With r2SCAN+rVV10, we obtain for Sn₂TcLa₅ [Pnma] a net spin moment of 0.00 μB per atom. Calculations on LaFe3Al2 [Cmmm] with r2SCAN yield an elastic shear modulus of 56 GPa and a tensile modulus of 139 GPa. Calculations on Ag3Au2 [C2/m] with a learned potential, on slabs that it relaxed and DFT didn't yield an average surface energy of the equilibrium crystal shape from slabs relaxed with a machine-learned potential rather than DFT of 1.378 J/m^2, a percentage area of the dominant form in the equilibrium habit, from slabs optimised with a machine-learned interatomic potential and not DFT of 27 %, a Wulff shape flatness (MLIP-relaxed slabs, no DFT relaxation) of 1, a Wulff shape elongation (MLIP-relaxed slabs, no DFT relaxation) of 1 and a sphericity Ψ of the Wulff construction from slabs optimized with a machine-learned interatomic potential and not with DFT of 0.95. With r2SCAN, we obtain for Ni₇Li₅O₁₂ [P1] a calculated electronic band gap of 0.00 eV. With the study of doping limits (r2SCAN, against HSE06's band edges), we obtain for ZrCuLiTe₃ [Pnma] an n-type doping limit below the CBM of 0.43 eV. With r2SCAN, we obtain for orthorhombic lithium copper vanadate a formation energy from the elements of -2.03 eV/atom. Calculations on the In₃AsS₂ (010) surface [Immm] with r2SCAN yield a work function Φ of 3.90 eV. Calculations on Mg3N2 [Ia-3] with r2SCAN yield a density of 2.74 g cm⁻³, a ΔE vs. competing phases of -366 meV atom⁻¹ and a cohesive energy per atom of 3.86 eV/atom. When Mg3N2 (Ia-3) is measured, the density is 2.71 g/cm³ (cubic, 298 K) and the cohesive energy is 442.96 kcal/mol, or 3.8417 eV per atom (enthalpy of atomisation at 298.15 K).